{"formula": "niobium vanadium boride NbVB8", "sg": "C2/m, No. 12", "xc": "CHGNet 0.3.0 (machine-learned potential)", "remark": "without LO-TO splitting", "maximum zone-center phonon frequency (no LO-TO splitting) [cm^-1]": 880}
{"formula": "Sr2ZnBi2", "sg": "Cmc21", "xc": "GW (G₀W₀@r²SCAN)", "calculated band gap [eV]": 0.4}
{"formula": "Rb2Li2ThO4", "sg": "C2/m", "case": "+1.5% biaxial strain in the (010) plane", "xc": "r²SCAN+D3(BJ)-ATM", "static dielectric constant ε_0": 13}
{"formula": "molybdenum platinum telluride MoPtTe4", "sg": "P-3m1, No. 164", "xc": "MACE-MPA-0 (machine-learned potential)", "remark": "doubtful: it includes the strain energy of another functional's geometry", "formation energy per atom [eV atom⁻¹]": -0.2}
{"formula": "SrRhSn", "sg": "P4/nmm", "case": "+1% uniaxial strain along [110]", "xc": "DFT-HSE06", "D(E) averaged from about 0.2 eV below to about 0.2 eV above E_F [states/eV per atom]": 0.531, "E_strain [meV atom⁻¹]": 1.064, "uniaxial tensile stress (negative in compression) [GPa]": 1.248}
{"formula": "Hf2ZrNb6Mo3", "sg": "Cmmm", "xc": "DFT-PBEsol", "density [g/cc]": 10.03, "average distance from each atom to its closest neighbor [Å]": 2.800, "c [Å]": 6.870, "average nearest-neighbor distance around Hf (CN = 14) [Å]": 3.102, "average nearest-neighbor distance around Zr (CN = 14) [Å]": 3.109}
{"formula": "Al2 As3 Ga3 N2", "sg": "I-4m2, No. 119", "xc": "PET-MAD-S 1.6 (machine-learned potential)", "formation energy per atom [eV atom⁻¹]": -0.4}
{"formula": "GeSi3", "sg": "P2/m", "case": "-1.5% biaxial strain in the (010) plane, other dimensions held", "xc": "DFT-HSE06", "min. optical phonon freq. at Γ (imag. as negative) [cm^-1]": 78.82}